Simulation summary

ScInGa2O6(10-10) [P-3m1], 11.5 Å thick by DFT-PBE (remark: doubtful: it includes the strain energy of another functional's geometry) → γ_surf 0.89 J/m^2
GeC(11-20) [R-3m], 9.8 Å thick by PET-OMat-S (machine-learned potential) → γ_surf 1.49 J/m^2
YSeH(11-20) [P-6m2], 3.8 Å thick by PW91 → γ_surf 0.76 J/m^2
MoPt2-type VPt2(010) [Immm], 5.7 Å thick by MEAM (force field) → γ_surf 2.70 J/m^2
MnFe2Co2(001) [Immm], 6.1 Å thick by r2SCAN+rVV10 (remark: doubtful: it includes the strain energy of another functional's geometry) → γ_surf 2.97 J/m^2
InCu3O2(0001) [R-3m], 13.1 Å thick by DFT-PBE (remark: doubtful: it includes the strain energy of another functional's geometry) → γ_surf 0.04 J/m^2
MgAl(10-10) [R-3m], 6.1 Å thick by MEAM (force field) → γ_surf 0.73 J/m^2
IrPdSi2(100) [Pmn21], 7.0 Å thick by DFT-r2SCAN (remark: doubtful: it includes the strain energy of another functional's geometry) → γ_surf 1.99 J/m^2